In3AlN3As [#156], neutral nitrogen monovacancy (V_N) (site 3 of 3), 32 atoms per supercell, pure elements as reference
functional: r2SCAN-L
remark: doubtful: it includes the strain energy of another functional's geometry
formation enthalpy: 2.3 eV

HfZr2C3 [#164], (10-10) face, film 8.5 angstroms in thickness
functional: DFT-HSE06
remark: doubtful: it includes the strain energy of another functional's geometry
surface energy γ: 4.1 J m-2

RhNi2Zn3 [#123]
functional: DFT-PBEsol
average DOS within approximately ±0.4 eV of the Fermi level: 0.415 states/eV per atom

Cs2HgF4 [#139], (001) face, film 21.4 angstroms in thickness
functional: N12-SX
computed energy gap: 3.6 eV

Na3Ca2TaO6 [#70], (001) face, film 4.9 angstroms in thickness
functional: HSEsol
conduction band minimum below the vacuum level: 1.0 eV

ZrCrB [#129], (001) face, film 20.1 angstroms in thickness
functional: DFT-HSE06
computed energy gap: 0.0 eV

CaZrP [P4/nmm]
functional: r2SCAN+SOC
remark: doubtful: it includes the strain energy of another functional's geometry
formation energy from the elements: -1.1 eV atom⁻¹

Mo2CuAl3 [P63/mmc]
functional: DFT (LDA)
remark: doubtful: it includes the strain energy of another functional's geometry
formation energy from the elements: -0.2 eV atom⁻¹

BaRh2GeP [#107], (100) face, film 8.0 angstroms in thickness
functional: r2SCAN+D3(BJ)-ATM+SOC
surface energy γ: 1.4 J m-2

La2YIrO7 [#40]
functional: DFT-HSE06
remark: doubtful: it includes the strain energy of another functional's geometry
mixing energy relative to La3IrO7 and Y3IrO7 in the Cmcm structure: -6.082 meV/atom

Ta2CN [#187], (11-20) face, film 4.5 angstroms in thickness
functional: DFT-PBEsol
work function φ: 4.2 eV

Hf9In2Ga25 [#139], well-separated dopants
functional: HSE03
remark: doubtful: it includes the strain energy of another functional's geometry
pair interaction energy E_int (negative values indicate attraction): 0.013 eV

FeCo5 [#123], (110) face, film 5.2 angstroms in thickness
functional: DFT-PBEsol
average DOS within approximately ±0.2 eV of the Fermi level: 1.324 states/eV per atom
spin polarization near EF: -75.20 %
largest local spin magnetic moment μ_spin: 2.880 μ_B

InAl6Sb7 [R3m], neutral Al vacancy (site 6 of 6), 42-atom cell, from the pure elements
functional: PET-OMat-S (machine-learned potential)
formation enthalpy: 2.4 eV

HfGeO4 [#141], (110) face, film 11.8 angstroms in thickness
functional: DFT-PBEsol
conduction band minimum below the vacuum level: 4.4 eV

ZrCd3 [Pm-3m]
functional: DFT-HSE06
average DOS within approximately ±0.4 eV of the Fermi level: 0.638 states/eV per atom